Computed values

* Al2GaPN2 (space group C2): LAK (remark: doubtful: it includes the strain energy of another functional's geometry) mixing energy relative to Al2GaP3 and Al2GaN3 in the Immm structure 317.2 meV/atom